DFT results

A Zn-for-Mg substitution (Zn_Mg) in rhombohedral Mg2NiCu3 in No. 166 (sublattice concentration 1/8) was studied in vdW-DF-cx (remark: doubtful: it includes the strain energy of another functional's geometry), where its substitution energy equals 0.38 eV.
Bi substituting for Mn in MnZn2WO6 in R3 (1 in 4) was studied in HSE06 (remark: not the ground state; doubtful: it includes the strain energy of another functional's geometry), where its substitution energy equals 3.75 eV.
Within PBEsol, a C-for-B substitution (C_B) in cubic Hf2Ru6B in No. 225 (sublattice concentration 1/4) is found to have a substitution energy of 0.22 eV.
A C-for-P substitution (C_P) in hexagonal Ti2PBi in No. 194 (sublattice concentration 1/8) was studied in HSE06 (remark: doubtful: it includes the strain energy of another functional's geometry), where its substitution energy equals 1.41 eV.
A Cd-for-Zn substitution (Cd_Zn) in tetragonal ZnCN2 in No. 122 (sublattice concentration 1/12) was studied in r2SCAN, where its substitution energy equals 0.78 eV.
Li substituting for Fe in Fe3Ge in Pm-3m (1 in 24) was studied in PBEsol, where its substitution energy equals 0.10 eV.
A Ga-for-Sn substitution (Ga_Sn) (3-fold site) in rhombohedral SnSTe in No. 160 (sublattice concentration 1/8) was studied in MACE-MPA-0 (machine-learned potential), where its substitution energy equals -0.04 eV.
Within PBEsol, a Ti-for-Ta substitution (Ti_Ta) in trigonal TaSi2 in No. 151 (sublattice concentration 1/9) is found to have a substitution energy of -0.43 eV.
Within r2SCAN, a Mn-for-Cu substitution (Mn_Cu) in cubic SrCu4Sn in No. 216 (sublattice concentration 1/16) is found to have a substitution energy of 0.46 eV.
W substituting for Ca in K2NiF4-type Ca2SiO4 in I4/mmm (1 in 10) was studied in r2SCAN (remark: doubtful: the run may have ended in a false, metastable or unconverged electronic or spin state), where its substitution energy equals 9.57 eV.
Within PET-MAD-S 1.6 (machine-learned potential), a Pb-for-Al substitution (Pb_Al) in orthorhombic Ga3AlSb4 in No. 20 (sublattice concentration 1/4) is found to have a substitution energy of 1.05 eV.
A S-for-O substitution (S_O) (site 3 of 3) in monoclinic La2ZnTiO6 in No. 14 (sublattice concentration 1/24) was studied in PBEsol, where its substitution energy equals 3.65 eV.